DFT results

## Co2SnSe3S (space group Cm)
DFT-r2SCAN results
ΔH_f: -0.38 eV per atom

## NO3Br (bromine nitrate) (space group P212121)
r2SCAN+rVV10 results
ΔH_f: -0.11 eV per atom

## Cs2Te (cesium telluride) (space group Pnma)
DFT-r2SCAN results
ΔH_f: -1.24 eV per atom
experiment: formation enthalpy -361.42 kJ/mol (solution calorimetry)

## TiPtBe2 (space group Fm-3m)
DFT-r2SCAN results
ΔH_f: -0.61 eV per atom

## NdNiAs (space group P63/mmc)
DFT-PBE results
ΔH_f: -1.03 eV per atom

## Li2Tl (space group Cmcm)
DFT-r2SCAN results
ΔH_f: -0.28 eV per atom

## HP-potassium triborate (space group C2/c)
r2SCAN+rVV10 results
ΔH_f: -2.62 eV per atom
experiment: K2B6O10 (phase not stated): formation enthalpy -1107.4 kcal/mol (polycrystal, 298 K, solution calorimetry)

## Li5BiS4 (space group R-3m)
DFT-r2SCAN results
ΔH_f: -1.23 eV per atom

## IF3 (space group Pnma)
r2SCAN+D4 results
ΔH_f: -1.43 eV per atom

## CrS (chromium(II) sulfide) (space group I4/m)
r2SCAN+rVV10 results
ΔH_f: -0.87 eV per atom
experiment: CrS (phase not stated): formation enthalpy -37.2 kcal/mol, or -0.807 eV/atom (298 K)

## YBiCl6 (space group P-3)
r2SCAN+rVV10 results
ΔH_f: -1.95 eV per atom

## Pd5ZnSe (space group P4/mmm)
DFT-r2SCAN results
ΔH_f: -0.34 eV per atom

## Hf2Fe3Co3Si4 (space group P6/mmm)
DFT-r2SCAN results
ΔH_f: -0.51 eV per atom

## KV4O2F5 (space group Pmm2)
r2SCAN+U results
ΔH_f: -2.64 eV per atom

## LuHfO2N (space group P21/m)
DFT-HSE06 results
ΔH_f: -2.87 eV per atom

## Tl2Ti(BO3)2 (space group R-3m)
r2SCAN+rVV10 results
ΔH_f: -2.35 eV per atom

## MnCr3N4 (space group P-6m2)
DFT-PBE results
ΔH_f: -0.40 eV per atom

## Mg2SbN3 (space group Cm)
DFT-r2SCAN results
ΔH_f: -0.47 eV per atom

## UNb2B4 (space group Immm), spin polarization neglected
DFT-r2SCAN results
ΔH_f: -0.60 eV per atom

## FeIrSi (space group Pnma)
DFT-r2SCAN results
ΔH_f: -0.44 eV per atom

## Li2SrP4O12 (space group C2)
DFT-PBEsol results
ΔH_f: -2.43 eV per atom

## HgNb2CTe2 (space group P-3m1)
DFT-r2SCAN results
ΔH_f: -0.48 eV per atom

## MnVO4 (space group C2/m)
r2SCAN+U+rVV10 results
ΔH_f: -2.17 eV per atom

## Na2NiP (space group P4/nmm)
DFT-r2SCAN results
ΔH_f: -0.37 eV per atom